compound & space group & case & experiment & theory & remark & result \\
\hline
CaHgTl & P-6m2 & wavelength: 633, thickness: 10 & - & PBEsol, for the best-conducting or the mean polarisation & above a zero of ε1 at 2.54 eV that is too damped to count & first plasmon energy E$_{p}$ (best-conducting or mean polarisation) 6.33 eV \\
BaHoMn$_{2}$O$_{6}$ & P4/mmm & - & - & DFT (r2SCAN) & - & ΔH$_{f}$ -2.75 eV atom⁻¹ \\
PbWO$_{4}$ & P2/c & - & PbWO4 (scheelite, I41/a): density 8.3 g/cm³ (single crystal) & r2SCAN+rVV10 & - & calculated density 8.49 g/cc; energy relative to competing phases 32 meV/atom; cohesive energy 5.89 eV atom⁻¹ \\
SbBr2F & Cm & - & - & optB86b-vdW & - & ΔH$_{f}$ -1.17 eV atom⁻¹ \\
ScRhH$_{3}$ & Cmcm & - & - & DFT (r2SCAN) & - & room-temperature resistivity 8.4 μΩ·cm \\
Lu2ZrS4 & Cmmm & - & - & DFT (r2SCAN) & - & ΔH$_{f}$ -2.11 eV atom⁻¹ \\
SnBrF$_{3}$ & Cmc2$_{1}$ & - & - & rev-vdW-DF2 & - & calculated density 4.11 g/cc \\
NaThMnH$_{6}$ & F-43m & - & - & HSE06 with spin-orbit coupling & - & E$_{g}$,dir − E$_{g}$ (HSE06+SOC) 0.09 eV; SOC-induced band gap narrowing (HSE06) 0.01 eV \\
Be$_{5}$Sb$_{2}$Br$_{4}$ & P31m & - & - & r2SCAN+rVV10 & - & V/N 23.0 A^3/atom \\
YPtSi & Pnma & no spin & - & DFT (r2SCAN) & - & calculated density 9.27 g/cc; cohesive energy 6.11 eV atom⁻¹; D(E$_{F}$) 0.41 per eV per atom \\
CaLa$_{2}$S$_{4}$ & I-42d & - & - & r2SCAN+rVV10 & - & ΔH$_{f}$ -2.52 eV atom⁻¹ \\
Na$_{3}$BaHg$_{2}$ & P6/mmm & - & - & r2SCAN, for the best-conducting or the mean polarisation & - & first plasmon energy E$_{p}$ (best-conducting or mean polarisation) 6.01 eV \\
TmH2 & Fm-3m & - & density 8.61 g/cm³ (fluorite) & DFT (r2SCAN) & - & calculated density 8.78 g/cc; D(E$_{F}$) 0.19 per eV per atom \\
HfMoTe & P4/nmm & - & - & r2SCAN+rVV10 & - & ΔH$_{f}$ -0.42 eV atom⁻¹ \\
Hf3H2F10 & P-1 & - & - & DFT (r2SCAN) & - & magnetization M 0.00 μB/atom \\
OsSbTe & P2$_{1}$/c & - & - & DFT (r2SCAN) & - & ΔH$_{f}$ -0.13 eV atom⁻¹ \\
LiAgO & Cmme & - & - & r2SCAN, averaged at 300 K & - & average hole effective mass 0.78 m0 \\
K$_{3}$Ba$_{2}$Bi$_{2}$H & I-4m2 & - & - & hybrid DFT (HSE06) & - & computed E$_{g}$^dir 0.92 eV \\
baddeleyite-type ScOF & - & - & - & hybrid DFT (HSE06) & without LO-TO splitting & top zone-centre optical mode 682 cm⁻¹ \\
Li$_{2}$ScRhSi$_{2}$ & Pmn2$_{1}$ & - & - & DFT-PBEsol & - & calculated density 3.86 g/cc; D(E$_{F}$) 0.50 per eV per atom \\
AgHgAuS$_{2}$ & P2$_{1}$/m & - & - & r2SCAN+rVV10 & - & V/N 22.9 A^3/atom \\
LiRaBr$_{3}$ & I4/mcm & - & - & r2SCAN+rVV10 & - & V/N 28.5 A^3/atom \\
Ta$_{2}$Te & P4/nmm & - & - & phonons alone in PBEsol, at 300 K & - & electron MFP at 300 K 2.3 nm \\
LaIrAlSi & Cmcm & - & - & linear response in PBEsol & - & electron-phonon coupling parameter λ$_{el}$-ph 0.76 \\